Simulation summary

r2SCAN gives a (010)-oriented ZnPd2Mg8 surface [C2/m] (terminated by ZnPd2Mg8 over ZnPd2Mg8) a work function of 3.81 eV.
r2SCAN gives a (110)-oriented InNi2Y2 surface [P4/mbm] (terminated by Y over 2 In) a work function of 3.38 eV.
r2SCAN predicts that a (10-10)-oriented Ta5N6 surface [P6_3/mcm] (terminated by TaN2 over Ta2N2) has a work function of 4.04 eV.
r²SCAN+rVV10 gives a random alloy of In0.375Ga0.625Se [P-6m2] a ⟨d_NN(In–In)⟩ of 2.75 Å, a mean nearest-neighbour In–Ga distance of 2.60 Å, a mean nearest-neighbour In–Se distance of 2.63 Å, a ⟨d_NN(Ga–Ga)⟩ of 2.46 Å and a mean nearest-neighbour Ga–Se distance of 2.47 Å.
r2SCAN predicts that a (010)-oriented InAsO4·H2O surface [P-1] (terminated by H (out of OH) over O, H, O (out of OH) and In, from the bulk band edges) has an electron affinity χ of 3.94 eV.
r2SCAN predicts that a randomly substituted solid solution of Lu0.5Bi1.5Ru2O7 [Fd-3m] has a mean nearest-neighbour Lu–O distance of 2.39 Å and a mean nearest-neighbour Bi–O distance of 2.49 Å.
r2SCAN gives a (10-11)-oriented barium aluminosilicate surface [P-3] (terminated by AlO over O, from the bulk band edges) an ionization energy of 7.84 eV.
r2SCAN gives a self-trapped electron polaron in PtAgO2 [P2/m] (remark: no self-trapped carrier was found) an energy gain of the trapped state over the delocalized state of 0.00 eV.
r2SCAN gives a (2-1-11)-oriented Zr6O surface [P-31m] (terminated by 3 Zr over O) a half the trace of the surface stress tensor (tensile positive) of 1.7 N/m.
r2SCAN predicts that Ru6Sr7O21 [R3] has a formation energy of -2.07 eV per atom.
r2SCAN predicts that a (001)-oriented Zr23S32 surface [P1] (terminated by Zr3S4 over Zr2S4) has a work function of 3.61 eV.
r2SCAN predicts that a silicon-on-hafnium substitution paired with a hafnium vacancy in hafnium oxide [Pca2_1] (remark: Si_Hf–v_Hf(-4) may not be converged) has a metastable trap level E_t − E_v (3-/4-) of 0.90 eV.
HSE06 gives a selenium-on-sulfur substitution paired with a molybdenum vacancy in 2H-molybdenum disulfide [P6_3/mmc] (remark: Se_S–v_Mo(-3) may not be converged) a M_tot (q = -3) of 1 Bohr magnetons.
r²SCAN with HSE06 band edges predicts that an oxygen vacancy in Hf2ON2 [P1] (site 1a at 0.52 0.99 0.7) (remark: further charges may be stable) has a trap level E_t − E_v (2+/1+) of 1.73 eV, a trap depth E_c − E_t (2+/1+) of 1.44 eV, a trap level E_t − E_v (1+/0) of 2.18 eV and a trap depth E_c − E_t (1+/0) of 0.99 eV.
HSE06 gives a (100)-oriented C3H3F3NNaO3S surface [Pnma] (terminated by HF over 2 F, from the bulk band edges) an ionization energy of 7.59 eV.
r2SCAN predicts that a neutral carbon vacancy in zirconium carbosulfide MAX phase (C-rich) has a ΔE_f without atomic relaxation of 3.53 eV and a total magnetic moment change ΔM of 0.0 Bohr magnetons.